Simulation summary

With r²SCAN+rVV10, we obtain for Cs2ZnPdF6 (cesium zinc palladium fluoride) [Fm-3m, No. 225] a r2SCAN product of volumetric thermal expansion coefficient and isothermal bulk modulus at room temperature of 3.84 MPa/K.